## Ag3Ru4Te8SBr (P21)
r2SCAN+rVV10 results
mean atomic volume: 22.7 Å^3/atom

## tetragonal tungsten molybdenum nitride WMoN (P4/nmm, no. 129)
DFT (r2SCAN) results
remark: with spin-orbit coupling
decomposition energy (negative if stable): 95 meV atom⁻¹

## K2InGaS4 (C2/c)
DFT (r2SCAN) results
D_calc: 3.04 g/cm³
decomposition energy (negative if stable): 2 meV atom⁻¹
cohesive energy (E_coh): 3.55 eV atom⁻¹

## hexagonal Y-Mg compound YMg₇ (P-6m2, no. 187)
DFT (r2SCAN) results
computed Eg: 0.00 eV

## cubic Nb₂OF₄ (Im-3m, no. 229)
DFT (r2SCAN) results
root-mean-square Fermi speed ⟨v_F²⟩^(1/2): 2.61 10⁵ m/s
plasma energy along the a direction: 2.19 eV
b-axis plasma frequency: 2.19 eV
c-axis plasma frequency: 2.19 eV

## Ta8W (P-31m)
DFT (r2SCAN) results
ΔHf: -0.02 eV atom⁻¹

## cubic thorium phosphide Th₃P₄ (I-43d, no. 220), carriers: holes
PBEsol, with HSE06's band energies results
hole mobility along the highest-mobility axis (full matrix elements): 120 cm2/V·s
μ(m*_DOS/m0)^(3/2) for holes: 290 cm2/V·s
momentum scattering time of holes: 38 fs
magnitude of the Seebeck coefficient at a hole concentration of 10¹⁸ cm⁻³ in that model: 500 μV/K
relative contribution of acoustic modes to the resistivity of holes, to the nearest 5%: 5 %
hole DOS effective mass from the HSE06 band structure: 1.82 m_0

## Mg2Si5O12 (C222)
DFT (r2SCAN) results
remark: without LO-TO splitting
ω_max(Γ): 1216 cm⁻¹

## trigonal GaSeCl (P3m1, no. 156), bands: hse06, direction: fastest, kelvin: 300, field: 100, length: 50
ensemble Monte Carlo (on r2SCAN's valleys corrected by HSE06) results
maximum electron drift velocity: 1.32 10⁷ cm/s
field E at which electron vd reaches 90% of v_max: 53 kV/cm
electron peak-velocity field: 69 kV/cm
relative decrease in electron velocity between the peak-velocity field and twice that field: 26 %
electron drift velocity under an applied field of 100 kV/cm: 1.15 10⁷ cm/s
ensemble-averaged electron energy at a field strength of 100 kV/cm: 0.421 eV

## hexagonal molybdenum oxide MoO₂ (P6₃/mmc, no. 194)
r2SCAN+D4 results
shear modulus: 58 GPa
E-modulus: 148 GPa

## trigonal magnesium nickel aluminum oxide Mg₂Ni₂Al₂O₉ (P-3c1, no. 165)
DFT (r2SCAN) results
magnetic moment per atom: 0.00 μ_B/atom

## hexagonal Nb₄As₃Se (P-6m2, no. 187), spin-orbit: if heavy
DFT (r2SCAN) results
electrical resistivity due to phonon scattering at room temperature in the direction of highest conductivity (r²SCAN plus any spin-orbit coupling correction): 18.80 uOhm cm
resistivity anisotropy ρ_max/ρ_min (r2SCAN, with any spin-orbit correction): 1.55
phonon-limited resistivity at 77 K from the Ziman formula (r2SCAN, including any spin-orbit correction): 3.02 uOhm cm
d ln ρe-ph/dT at room temperature (r2SCAN, SOC-corrected where applicable): 0.377 % per K
r2SCAN Drude scattering time τ of electrons at room temperature, including any SOC correction: 22.2 fs
plasma frequency (r2SCAN, with any SOC correction): 3.00 eV

## orthorhombic gallium aluminum titanium oxide GaAlTiO₅ (Amm2, no. 38)
hybrid DFT (HSE06) results
computed Eg (direct): 4.84 eV
computed fundamental gap including spin–orbit effects: 4.79 eV

## SrCu2Ga8 (I4/mmm)
r2SCAN, from the Fermi surface results
mean plasma energy ħω_p: 5.70 eV

## cubic scandium iridium germanide Sc₄Ir₇Ge₆ (Im-3m, no. 229), (211) face
DFT (r2SCAN) results
work function φ: 4.25 eV

## Cd3Ga2Si2As4S4 (P-4)
DFT (r2SCAN) results
B0: 46 GPa